Within harmonic transition-state theory on optB88-vdW//rev-vdW-DF2, CH3N(CH)CH2* + O* -> CH3N(C)CH2* + OH* on Mo (110) (remark: the same calculation in rev-vdW-DF2 missed its lab check on barriers) is found to have a log10 of the forward rate constant in s⁻¹ (200 °C, per site at unit coverages) of 0.7, a log10 of the forward rate constant in s⁻¹ (300 °C, per site at unit coverages) of 2.9, a log10 of the forward rate constant in s⁻¹ (400 °C, per site at unit coverages) of 4.4 and a log10 of the backward rate constant in s⁻¹ (300 °C, per site at unit coverages) of 9.8.
the reaction Ru(acac)2(CO)2* → Ru(CH3C(O)CHC(CH2)O)(acac)(CO)2* + H* on Ru(0001) (acac: acetylacetonate) was studied in harmonic transition-state theory on optB88-vdW//rev-vdW-DF2 (remark: the same calculation in rev-vdW-DF2 missed its lab check on barriers), where its log10 of the forward rate constant in s⁻¹ (200 °C) equals 13.0, its log10 of the forward rate constant in s⁻¹ (300 °C) equals 13.0, its log10 of the forward rate constant in s⁻¹ (400 °C) equals 13.0, its log10 of the backward rate constant in s⁻¹ (300 °C, per site at unit coverages) equals -1.2 and its log10 of the reaction probability per collision from the gas (300 °C) equals 0.0.